DFT results

RPBE on r²SCAN geometries run on cubic Al (Fm-3m, #225), Li in solid solution (remark: the same calculation in r2SCAN missed its lab check on differences between solutes) finished: Q_vac (equilibrium, from the most stable site) = 1.23 eV
PBEsol on r²SCAN geometries run on hexagonal Zr (P6₃/mmc, #194), Sn in solid solution (remark: the same calculation in r2SCAN missed its lab check on differences between solutes) finished: Q_vac (equilibrium, from the most stable site) = 3.03 eV